| crystal | space group | system | method | remark | surface energy σ [J/m²] |
|---|---|---|---|---|---|
| CsBeF₃ (001) | P2₁2₁2₁ | 12.9 Å thick | PET-MAD-S 1.6 (machine-learned potential) | doubtful | 0.2 |
| CaHfV₂O₈ (100) | I4̄m2 | 7.0 Å thick | PBEsol+U | doubtful: it includes the strain energy of another functional's geometry | 0.5 |
| RuPdGa₂ (110) | Fm3̄m | 4.3 Å thick | GGA-PBEsol | - | 1.5 |
| Ni₄GeSi₃ (100) | Pmn2₁ | 8.3 Å thick | r²SCAN | - | 1.9 |